Computed values

According to hybrid DFT (HSE06), B on Ga's site next to a vacancy of As in zinc-blende GaAs (F-43m) (in its lowest form at each charge) has a change in formation energy at a hydrostatic volume change of -1.5% (charge +1, Fermi level at the valence band top) of -170 meV, a change in formation energy at a hydrostatic volume change of +1.5% (charge +1, Fermi level at the valence band top) of 150 meV, a change in formation energy at -2% biaxial strain in the (001) plane in the most favourable orientation (charge +1, Fermi level at the valence band top) of -335 meV, a change in formation energy at +2% biaxial strain in the (001) plane in the most favourable orientation (charge +1, Fermi level at the valence band top) of 282 meV, a change in formation energy at -1% strain under uniaxial stress along [110] in the most favourable orientation (charge +1, Fermi level at the valence band top) of -117 meV and a change in formation energy at +1% strain under uniaxial stress along [110] in the most favourable orientation (charge +1, Fermi level at the valence band top) of 31 meV. At the HSE06 on r2SCAN+rVV10 geometries level, anatase TiO2 with 1 Sn for Ti in 8 formula units ((001) film at +2% biaxial strain, space group P2) (remark: not checked against measurements) shows a computed band gap of 3.57 eV. At the DFT (r2SCAN) level, an O atom (bonded to 2 In, 1 Ga and 1 Zn; 2.79 Å from the defect) at an O vacancy (charge 0; the missing O was bonded to 1 In, 1 Ga and 1 Zn; nearest metals Ga at 1.6 Å, In at 2.4 Å, Zn at 2.5 Å, Zn at 2.8 Å and In at 3.0 Å) in a-InGaZnO4 (cooling rate 270 K/ps) (remark: not checked against measurements; a learned potential made the glass; it may ionize in a larger cell; with the core hole its sign may differ) shows an initial-state O 1s binding-energy shift (relative to its element's mean in the defect-free film) of 0.41 eV and an initial-state O 1s binding-energy shift (relative to the same atom without the defect) of -0.02 eV. According to LAK on r2SCAN geometries, a Ga atom (bonded to 5 O; 3.88 Å from the defect) at interstitial H (charge +1; as a hydroxyl; nearest metals Ga at 2.5 Å, In at 2.7 Å, Ga at 2.8 Å, In at 3.1 Å and Ga at 3.2 Å) in amorphous In-Ga-Zn oxide (In:Ga:Zn = 1:4:1) (remark: such values missed their lab check; a learned potential made the glass) has a quadrupole coupling C_Q of ⁷¹Ga of -16.8 MHz. At the r2SCAN+rVV10 on rev-vdW-DF2 geometries level, an ordered monolayer of the phosphonic acid C12H27O3P (R-PO(OH)2 → RPO3H* + ½ H2, R = dodecyl) on clean Ta(110) (coverage 4.35 molecules nm⁻², 1 per surface cell) (remark: not checked against measurements) shows a reaction energy per molecule (from the uncoated surface and the gas, negative if favourable) of -4.19 eV and a work function of the uncoated surface of 5.00 eV. According to r2SCAN+rVV10, tetragonal P42/nmc HfO2 with Al substituting 6.25% of the cation sites and charge-compensating vacancies on 1.56% of the O sites (epitaxially strained to the (111) plane of the polar phase at +2% biaxial strain, in its own lowest-energy orientation, single Hf30Al2O63 SQS) (remark: this method missed its lab check; the tetragonal cell is distorted, and is tetragonal only on average) has a mean static permittivity (at fixed strain) of 38.4, a static permittivity normal to the film (at fixed strain, with its fourfold axis at about 55° to the film's normal) of 32.1, a lowest principal static permittivity (at fixed strain) of 21.2, a middle principal static permittivity (at fixed strain) of 36.9 and a highest principal static permittivity (at fixed strain) of 57.0. According to transition-state theory on RPBE//r2SCAN+rVV10, the reaction O-Sn(NMe2)3* + H2O → O-Sn(NMe2)2(OH)* + HNMe2 (co-reactant's ligand exchange; following O-H* + Sn(NMe2)4 → O-Sn(NMe2)3* + HNMe2; the grafted Sn is bonded to one O and one OH of the surface) on hydroxylated (110) face of rutile SnO2 with 4.7 terminal OH and 4.7 bridging OH per nm² (1.29 nm² supercell) (remark: r2SCAN+rVV10 missed its lab check on barriers; a barrierless path may exist; a lower path may exist; sensitive to the slab's thickness) has a log10 of the rate of crossing the barrier in s⁻¹ (from the gas at 1 Torr, per free site, 100 °C) of -7.8, a log10 of the rate of crossing the barrier in s⁻¹ (from the gas at 1 Torr, per free site, 200 °C) of -5.7, a log10 of the rate of crossing the barrier in s⁻¹ (from the gas at 1 Torr, per free site, 300 °C) of -4.4, a log10 of the rate of crossing the barrier in s⁻¹ (from the gas at 1 Torr, per free site, 400 °C) of -3.4, a log10 of the rate constant of crossing the barrier in s⁻¹ (from the adsorbed state, 100 °C) of 1.2 and a log10 of the rate constant of crossing the barrier in s⁻¹ (from the adsorbed state, 200 °C) of 3.7. At the DFT (r2SCAN) level, GaAs (F-43m) with Mg on 3.7% of the Ga sites (8.1×10²⁰ cm⁻³) (periodic array of neutral dopants, at the undoped r2SCAN lattice, no spin-orbit coupling) (remark: not checked against measurements) shows a dopant scattering potential for holes (rms matrix element times cell volume, between states 0.64 Å⁻¹ apart and 0.34 eV from the band edge) of 29 eV Å³. At the HSE06 + Boltzmann transport with a constant relaxation time level, Cu2ScAl (Fm-3m) (r2SCAN structure) (remark: the same calculation in r2SCAN missed its lab check on Hall coefficients for a constant mean free path) shows an ordinary weak-field Hall coefficient at 295 K (negative if electron-like) of 0.239 ×10⁻¹⁰ m³/C. According to DFT (PBEsol), La-doped monoclinic Hf0.5Zr0.5O2 (P21/c) with La on 6.25% of cation sites and charge-compensating vacancies on 1.56% of O sites (cell and ions relaxed to zero stress, single Hf15Zr15La2O63 SQS cell) (remark: not checked against measurements) has a mean optical permittivity of 5.11. At the r2SCAN-D4//ωB97X-D3(BJ) level, the reaction HfCl4(C2H4)(g) + e⁻ → HfCl4⁻(g) + C2H4(g) (remark: not checked against measurements) shows a thermochemical threshold energy at 0 K of -0.95 eV. At the optB88-vdW//rev-vdW-DF2 level, Ti(CH3CH(CH3)OH)(NH) adsorbed on N/Ti-terminated TiN(100) (remark: the same calculation in rev-vdW-DF2 missed its lab check) shows a formation energy (against Ti(s), CH4(g), H2O(g), NH3(g) and H2(g)) of 1.02 eV. At the r2SCAN ΔSCF level, the Si_Al-V_N associate in wurtzite AlN (P63mc) (charge 0, atom: Si with 3 N at 1.82 to 1.85 Å, part of the defect) (remark: such values missed their lab check; the frozen core may make Si's shifts 10 to 20% too large) shows a core-level Si 2p binding-energy shift (relative to Si on Al's site at charge +1) of -2.26 eV, an initial-state part of the Si 2p shift (relative to Si on Al's site at charge +1) of -1.72 eV and a final-state (screening) part of the Si 2p shift (relative to Si on Al's site at charge +1) of -0.54 eV. According to rev-vdW-DF2, the decomposition of surface-bound CH3NC(CH3)NCH to surface-bound CH3NC(CH3)N and CH on aluminum-terminated RuAl(100) (remark: not checked against measurements; the program warned about an electronic state) has a reaction energy (each species adsorbed separately) of -0.21 eV. According to rev-vdW-DF2, Zr in place of one Si atom 6.1 Å below the Si-terminated CoSi2(111) surface (remark: this method missed its lab check on pure metals; the thin clean slab is slightly more stable with its upper planes slid) has a substitution energy (Zr taken from solid Zr, Si returned to solid Si) of 0.46 eV. According to PBEsol (partly with r2SCAN force constants) + T-matrix and Boltzmann transport, Mg_Zn in wurtzite ZnO (charge q = 0, n_def = 1×10²⁰ cm⁻³) (remark: the same calculation in r2SCAN missed its lab check; the longest shear waves are probably too slow) has a mean phonon-defect scattering rate (0.5 THz) of 0.0061 ns⁻¹ and a mean phonon-defect scattering rate (1 THz) of 0.088 ns⁻¹. At the PBEsol on HSE06 geometries level, Co_Si in diamond cubic Si (charge -1, spin 1, about Cs symmetry, nucleus: Si with 4 Si at 2.35 to 2.36 Å, 5.93 Å from the atom with the most spin, mean of 4 alike) (remark: the isotropic part lacks core polarization) shows an isotropic ²⁹Si hyperfine coupling a of -12.1 MHz and an axial ²⁹Si hyperfine coupling b (A∥ = a + 2b) of -1.31 MHz. At the harmonic transition-state theory on rev-vdW-DF2 level, the reaction CH3CH2CH2* → CH3CHCH2* + H* on Ni(111) (remark: this method missed its lab check on barriers) shows a log10 of the forward rate constant in s⁻¹ (200 °C) of 12.1, a log10 of the forward rate constant in s⁻¹ (300 °C) of 12.2, a log10 of the forward rate constant in s⁻¹ (400 °C) of 12.3 and a log10 of the backward rate constant in s⁻¹ (300 °C, per site at unit coverages) of 8.0. At the rev-vdW-DF2 level, the dissociation of adsorbed NHN into adsorbed N2 and H on W(110) shows a N-H distance in the transition state (breaking bond) of 1.45 Å, a magnitude of the transition state's imaginary frequency (rigid slab) of 1282 cm-1, a net Bader charge on the adsorbate in the transition state of -1.51 e and a zero-point correction to the forward barrier of -0.19 eV. According to HSE06 on r2SCAN geometries, an O atom (neighbours Zn at 2.01 Å (which has 4 O), Zn at 2.03 Å (4 O), Zn at 2.03 Å (4 O), Zn at 2.04 Å (4 O); 1.97 Å from the defect) at an O vacancy (charge +1; the missing O was bonded to 4 Zn; nearest metals Zn at 1.8 Å, Zn at 1.9 Å, Zn at 2.0 Å, Zn at 3.0 Å and Zn at 3.3 Å) in amorphous In-Ga-Zn-O (In:Ga:Zn = 1:1:4) (remark: not checked against measurements; a learned potential made the glass; it may ionize in a larger cell; this form is never the stable one in HSE06) has an isotropic ¹⁷O hyperfine coupling of -58.7 MHz, a principal ¹⁷O hyperfine value (smallest in size) of -54.4 MHz, a principal ¹⁷O hyperfine value (middle in size) of -54.4 MHz and a principal ¹⁷O hyperfine value (largest in size) of -67.2 MHz. According to r2SCAN with HSE06 band edges, Ta_Ge in zinc-blende GeSi (F-43m) (atoms exchanged with reservoirs of the pure elements) (remark: not checked against measurements) has a formation energy with Fermi level in mid gap of 3.31 eV and a most stable charge with Fermi level in mid gap of 0.00 e. At the CCSD(T)//ωB97X-D3(BJ) level, I⁻ production by DEA to gas-phase NI3 with NI2 as the neutral fragment (remark: not checked against measurements) shows a thermochemical threshold energy at 0 K of -1.97 eV. At the HSE06 on r2SCAN geometries level, an O atom (bonded to 3 In; 3.07 Å from the defect) at interstitial H (charge -1; as a hydroxyl; nearest metals Ga at 2.4 Å, In at 2.8 Å, In at 2.9 Å, In at 3.1 Å and Ga at 3.1 Å) in amorphous In-Ga-Zn-O (In:Ga:Zn = 3:2:1) (remark: such values missed their lab check; a learned potential made the glass; metals trap two of the electrons, and in HSE06 such forms are almost never as stable as charge +1; includes a lasting rearrangement of the glass) shows a quadrupole coupling C_Q of ¹⁷O of 6.21 MHz. At the DFT (r2SCAN) level, a Ga atom (neighbours O at 1.82, 1.87, 1.90 and 1.90 Å; nearest metal Ga at 2.99 Å; 5.39 Å from the defect) at an O vacancy holding one H (charge 0; as H on metal; the missing O was bonded to 1 In and 3 Ga; nearest metals Ga at 2.1 Å, In at 2.1 Å, Ga at 2.3 Å, Ga at 2.4 Å and Ga at 3.3 Å) in a-InGaO (In:Ga = 1:2) (remark: a learned potential made the glass; this form is never the stable one in HSE06) shows a net s spin on the atom (in its PAW sphere) of 0.004 electrons, a net p spin on the atom (in its PAW sphere) of 0.004 electrons and a net d spin on the atom (in its PAW sphere) of 0.001 electrons. At the ωB97M-V//r2SCAN+rVV10 level, atomic N adsorbed on bare anatase TiO2(101) (at an adsorbate coverage of 0.86 per square nanometre) (remark: not checked against measurements) shows an adsorption energy (negative if bound) of -1.36 eV and an adsorption energy (against half a free N2 molecule) of 3.65 eV. At the rev-vdW-DF2 level, an ordered monolayer of the sulfonic acid C12H26O3S (R-SO3H → RSO3* + H*, R = dodecyl, H* on a surface anion) on bare monoclinic HfO2(-111) (remark: not checked against measurements; a small difference, which magnifies errors) shows a reaction energy per added molecule (on going from 2.29 to 4.58 per nm², negative if favourable) of -2.3 eV. According to DFT (LDA), P21/c HfO2 with 12.5% of the cations replaced by In and 12.5% by Nb (cell and ions relaxed to zero stress, single Hf24In4Nb4O64 SQS cell) (remark: not checked against measurements) has a shortest edge of the pseudocubic cell of 5.041 Å, a middle edge of the pseudocubic cell of 5.143 Å and a longest edge of the pseudocubic cell of 5.201 Å. At the r2SCAN on r2SCAN+rVV10 geometries level, a slab model of the orthorhombic Pca21 Hf0.5Zr0.5O2 (001) surface (free-standing, 6 cation layers) (1 OH⁻ attached to the positive polar surface and 1 H⁺ to the negative one per 53 Å², 1×2 in-plane supercell, polar c axis, Hf planes alternating with Zr planes) (remark: not checked against measurements; includes the effect of the field from its faces' net charge; rough, as the bare film leaves this phase) shows an energy change from the bare film (per pair of charges put on the faces, taking up H2O, negative if favorable) of -0.517 eV. At the CCSD(T)//ωB97X-D3(BJ) level, the reaction PI3(g) + e⁻ → PI2⁺(g) + I⁻(g) + e⁻ (remark: not checked against measurements) shows a thermochemical threshold energy at 0 K of 6.91 eV. According to ωB97M-V//r2SCAN+rVV10, EtNH2 adsorbed on hydroxylated α-Al2O3(0001), with 15.3 bridging OH per nm² (adsorbed as the whole molecule, 0.73 per square nanometre) (remark: not checked against measurements) has an adsorption energy (negative if bound) of -0.62 eV. At the optB88-vdW//rev-vdW-DF2 level, MoH on Si-terminated Mo5Si3(110) (remark: the same calculation in rev-vdW-DF2 missed its lab check) shows a formation energy (against Mo(s) and H2(g)) of 1.03 eV. At the B2GP-PLYP-D3(BJ)//ωB97X-D3(BJ) level, the gas-phase ion-pair formation e⁻ + As(SiMe3)Cl2 → AsCl2⁻ + SiMe3⁺ + e⁻ (remark: not checked against measurements; a ground state's spin is unsure) shows a thermochemical threshold energy at 0 K of 7.23 eV.